Simulation summary

compound & space group & system & method & result \\
\hline
Pb2HfTiO6 & Pmm2 & -3% biaxial strain in the (001) plane & GGA-PBE & maximum distance from O to its first-shell neighbors 2.075 angstrom; relative change in the (001) interplanar spacing 9.521 % \\
Sr2RuO2S2 & Imm2 & +0.5% uniaxial strain along [001] & GGA-PBE & maximum distance from O to its first-shell neighbors 2.010 angstrom; mean transverse normal strain -0.111 % \\
TiWO5 & Pmn21 & -1% uniaxial strain along [010] & GGA-PBE & maximum distance from O to its first-shell neighbors 2.010 angstrom; mean transverse normal strain 0.169 % \\
HZO & Pc, #7 & -0.5% biaxial strain in the (001) plane & GGA-PBEsol & maximum distance from O to its first-shell neighbors 2.245 angstrom; relative change in the (001) interplanar spacing 0.332 % \\
BaBiO2Cl & Cmcm & +1% biaxial strain in the (001) plane & DFT-LDA & maximum distance from O to its first-shell neighbors 2.177 angstrom; relative change in the (001) interplanar spacing -0.428 % \\
MoW$_2$O$_9$ & Cmmm, #65 & -3% biaxial strain in the (100) plane & GGA-PBEsol & maximum distance from O to its first-shell neighbors 1.916 angstrom; relative change in the (100) interplanar spacing 1.001 % \\
Sb$_3$O$_7$F & Cmmm, #65 & +2% biaxial strain in the (010) plane & GGA-PBE & maximum distance from O to its first-shell neighbors 2.129 angstrom; relative change in the (010) interplanar spacing -0.602 % \\
scandium aluminate & C2/m, #12 & -3% uniaxial strain along [010] & GGA-PBE & maximum distance from O to its first-shell neighbors 2.309 angstrom; mean transverse normal strain 0.569 % \\
SbP$_4$TaO$_{10}$ & Pc, #7 & -1% biaxial strain in the (010) plane & GGA-PBE & maximum distance from O to its first-shell neighbors 2.069 angstrom; relative change in the (010) interplanar spacing 1.137 % \\
LuScTa2O8 & C2 & -3% biaxial strain in the (001) plane & GGA-PBE & maximum distance from O to its first-shell neighbors 1.982 angstrom; relative change in the (001) interplanar spacing 2.984 % \\
Zn$_3$CdMg$_2$O$_6$ & Pmmm, #47 & -1.6% biaxial strain in the (001) plane & r2SCAN meta-GGA & maximum distance from O to its first-shell neighbors 2.303 angstrom; relative change in the (001) interplanar spacing 1.229 % \\
ZnMgO$_2$ & C2/m, #12 & -2.4% uniaxial strain along [100] & GGA-PBEsol & maximum distance from O to its first-shell neighbors 2.153 angstrom; mean transverse normal strain 0.612 % \\
ZnMg$_7$O$_8$ & P2/m, #10 & -3% biaxial strain in the (010) plane & GGA-PBE & maximum distance from O to its first-shell neighbors 2.148 angstrom; relative change in the (010) interplanar spacing 1.564 % \\
MoW$_3$O$_{12}$ & Pmmm, #47 & -0.5% uniaxial strain along [100] & GGA-PBE & maximum distance from O to its first-shell neighbors 1.915 angstrom; mean transverse normal strain 0.035 % \\
NbTaO$_5$ & Pmn2$_1$, #31 & +1% uniaxial strain along [001] & GGA-PBE & maximum distance from O to its first-shell neighbors 2.275 angstrom; mean transverse normal strain -0.338 % \\
HfTiO4 & Pc & -1% biaxial strain in the (001) plane & GGA-PBE & maximum distance from O to its first-shell neighbors 2.178 angstrom; relative change in the (001) interplanar spacing 0.986 % \\
Ti$_2$CaSrO$_6$ & Cmmm, #65 & -2% biaxial strain in the (001) plane & r2SCAN meta-GGA & maximum distance from O to its first-shell neighbors 1.984 angstrom; relative change in the (001) interplanar spacing 1.499 % \\
disilicon dinitride oxide & Cmc2$_1$, #36 & +1% biaxial strain in the (100) plane & GGA-PBEsol & maximum distance from O to its first-shell neighbors 1.632 angstrom; relative change in the (100) interplanar spacing -0.436 % \\
GeSi$_3$O$_8$ & C2/m, #12 & +2% biaxial strain in the (100) plane & GGA-PBEsol & maximum distance from O to its first-shell neighbors 1.906 angstrom; relative change in the (100) interplanar spacing -1.817 % \\
TiWO$_4$ & Cmmm, #65 & - & GGA-PBE & maximum distance from O to its first-shell neighbors 2.035 angstrom \\
LuCsC$_2$O$_6$ & C2/c, #15 & +2% uniaxial strain along [100] & r2SCAN meta-GGA & maximum distance from O to its first-shell neighbors 1.290 angstrom; mean transverse normal strain -0.595 % \\
NiCo$_2$PdO$_4$ & P2/m, #10 & -1.5% biaxial strain in the (100) plane & GGA-PBE & maximum distance from O to its first-shell neighbors 1.956 angstrom; relative change in the (100) interplanar spacing 1.446 % \\
CsCuO2 & Cmcm & +1.5% biaxial strain in the (001) plane & GGA-PBEsol & maximum distance from O to its first-shell neighbors 1.827 angstrom; relative change in the (001) interplanar spacing -0.342 % \\
TiZrN$_2$O & Cc, #9 & -3% biaxial strain in the (001) plane & GGA-PBE & maximum distance from O to its first-shell neighbors 2.203 angstrom; relative change in the (001) interplanar spacing 3.190 % \\